First-principles data

* CaBaOTe in P6_3mc: LC-ωPBE theoretical band gap E_g 7.6 eV
* Zr2HfLu in Cmmm: optB86b-vdW electronic density of states near the Fermi level (within about 0.2 eV) 1.436 states/eV per atom, average Fermi velocity 3.817 10⁵ m/s
* L12 Rh3Zr in Pm-3m, (111)-plane biaxial strain: +1.2%: DFT-HSE06 electronic density of states near the Fermi level (within about 0.2 eV) 0.569 states/eV per atom, average Fermi velocity 6.135 10⁵ m/s, energy difference ΔE with respect to the unstrained lattice 6.413 meV per atom, mean biaxial stress (tension positive) 5.584 GPa
* RhV in Pm-3m, fixed VCo cell: DFT-r2SCAN total magnetic moment per atom 0.9 μB/atom
* Rh in R-3m: PBEsol+DMFT largest long-lived d-shell local moment in the paramagnetic state 0.144 μB, maximum equal-time d-shell moment 1.330 μB, mass enhancement m*/m 1.238
* Mg2SeTe in R-3m: WC volume per atom 23 Å^3/atom
* Ga2Cu2La in I4/mmm: revTPSS (remark: doubtful: it includes the strain energy of another functional's geometry) formation energy per atom -0.4 eV per atom
* ZnCa2O2Br2 in C2/m: r2SCAN+D3(BJ)-ATM volume per atom 19 Å^3/atom
* TiHf2O6 in P-3m1: r2SCAN+D3(BJ) theoretical minimum vertical band gap 2.785 eV
* Mg3Hf2TiIr3Ga3 in Imm2: PET-OMAD-S (machine-learned potential) volume per atom 16 Å^3/atom
* Cd2Au2YMg in P-3m1, (0001)-plane biaxial strain: +1.5%: DFT-HSE06 softest optical mode frequency at q = 0 (negative if unstable) 47.05 1/cm
* Al2InAs3 in Imm2: DFT-PBEsol softest optical mode frequency at q = 0 (negative if unstable) 64.90 1/cm, lattice thermal conductivity at 300 K, averaged over x, y and z 20.44 W/mK, average lattice thermal conductivity of the isotopically pure crystal at 300 K 20.48 W/mK
* InAg2AlO4 in P-3m1: rMS-RPBEl volume per atom 13 Å^3/atom
* orthorhombic Zr3N4: DFT-PBEsol softest optical mode frequency at q = 0 (negative if unstable) 67.69 1/cm
* Mo2H in I41/amd: DFT (LDA) formation energy per atom 0.0 eV per atom
* Ta2Se in P4/nmm, biaxially strained by +3% in the (001) plane, cell otherwise fixed: vdW-DF electronic density of states near the Fermi level (within about 0.2 eV) 0.590 states/eV per atom, energy difference ΔE with respect to the unstrained lattice 30.61 meV per atom, mean biaxial stress (tension positive) 7.618 GPa